When the band of the antisymmetric C-H stretch of CH3 bonded to C (5 modes per cell) at the reacting site after the step N-H* + Hf(NEtMe)4 → N-Hf(NEtMe)3* + HNEtMe on α-cristobalite SiO₂(101) slab bearing 4.9 NH₂ per square nanometer of surface (1.6 nm² cell) is calculated with r²SCAN+rVV10 (remark: not checked against measurements; one of several forms of this termination; the product may have lower forms), the IIR per cell (E ⊥ surface) is 34 km/mol.

When the band of the scissor of SiH2 bonded to C and Si (one mode per cell) at the reacting site after the step SiH3CH3(g) → SiH2CH3* + H* (at two bonded surface atoms (bare Si and bare Si)) on otherwise hydrogen-terminated Si(110) surface (1.3 nm² cell) is calculated with r²SCAN+rVV10 (remark: not checked against measurements; this method's intensities are noisy on Si and Ge, and weak ones by twofold or more; the product may have lower forms), the IIR per cell (E ⊥ surface) is 0.0 km/mol.